Calculated properties

[rev-vdW-DF2] BaGe2Ru2 [Fddd, orthorhombic], neutral Ru_i center, 30-atom cell: near-Fermi-level density of states (DOS, window half-width ≈ 0.4 eV) = 0.484 states/eV per atom